DFT results

DFT-PBEsol run on a single Pt adatom on Al(100) (remark: the same calculation in r2SCAN+rVV10 missed its lab check on metal adatoms; the adatom is partly embedded, or the surface buckles under it) finished: adsorption energy from the free atom (negative if bound) = -8.254 eV
DFT-PBEsol run on lone Ga adatom on bare anatase TiO₂(101) (remark: the same calculation in r2SCAN+rVV10 missed its lab check on metal adatoms) finished: adsorption energy from the free atom (negative if bound) = -2.756 eV